First-principles data

bilayer H-MoTe$_{2}$ at 0° twist with the stacking sequence AbA BcB, under 8 GPa of vertical compressive stress, atomic planes lettered upward, capitals mark anions
functional: HSE06 on r2SCAN+rVV10 geometries
remark: not checked against measurements
computed electronic band gap: 0.55 eV

Ti-doped monoclinic ZrO$_{2}$ (P21/c) with 12.5% of cation sites substituted, zero pressure, one Zr$_{28}$Ti$_{4}$O$_{64}$ SQS
functional: r2SCAN+rVV10
remark: not checked against measurements
computed electronic band gap (counting any defect levels): 3.37 eV

wurtzite GaN with Sc on 8.33% of the cation sites, (0001) film at -1% biaxial strain, one quasi-random Ga44Sc4N48 cell
functional: r2SCAN+rVV10
remark: the same calculation in HSE06 missed its lab check
computed electronic band gap (counting any defect levels): 2.63 eV

wurtzite GaN with B on 6.25% of the cation sites, stress-free, one quasi-random Ga45B3N48 cell, uniform polarization reversal through the layered hexagonal structure
functional: HSE06 on r2SCAN+rVV10 geometries
computed electronic band gap (at the transition state): 3.08 eV